First-principles data

Formula & Space group & Case & Functional & Remark & Result \\
\hline
Cd$_2$SnGeP$_4$ & #82 & Sn antisite on the Cd site (SnCd), site 2a at 0 0 0, in the growth that favours it most & r2SCAN with HSE06 band edges & further charges may be stable & formation energy with Fermi level in mid gap 0.54 eV \\
ZnCrN$_2$ & #33 & Zn vacancy (V$_{Zn}$) diffusion, path: the easiest & r2SCAN on a learned potential's paths & - & migration barrier 0.96 eV \\